PBEsol+DMFT predicts that CuF₆Rb₂Tl [Fm3̄m] has a largest lasting magnetic moment of any d shell in the paramagnetic regime of 0.792 μB and a maximum instantaneous local moment of a d shell of 0.989 μB.
vdW-DF predicts that CuF₄Na₂ [P2₁/c] (+2.4% biaxial strain parallel to (010)) has a maximum local spin moment of 0.661 μB, an E_strained − E_unstrained of 3.361 meV/atom and a ⟨σ∥⟩ (tension positive) of 1.576 GPa.
EAM (force field) gives Au₅Mo [P6̄2m] (remark: without LO-TO splitting) a highest phonon wavenumber at q = 0 (without LO–TO splitting) of 138 cm^-1.
r2SCAN+D3(BJ) predicts that S₃Sc₂ [R3̄m] has an average volume per atom of 22.3 A^3/atom.